According to ωB97M-V/SMD//B3LYP-D4, the Si–N bond-breaking reaction between HF2⁻ and a cluster mimicking silicon nitride (Si(OH)3-NHSiH3) under aqueous conditions (no explicit water beyond the model, etchant concentration 1 mol·L⁻¹, associative mechanism) (remark: this method missed its lab check; with so few waters the separated reactants lie too high, so the etchant seems too reactive) has a G(product complex) − G(separated reactants) at 25 °C of -48.1 kJ mol⁻¹.
At the PBE0-D3(BJ)/SMD//B3LYP-D4 level, SiH2(OH)-SiH3 + HF2⁻ + NH4⁺ (aqueous Si–Si cleavage, Si cluster model) (3 additional explicit water molecules, 1 M preassociated etchant, associative pathway) (remark: this method missed its lab check) shows a G(product complex) − G(separated reactants) at 25 °C of -85.1 kJ mol⁻¹.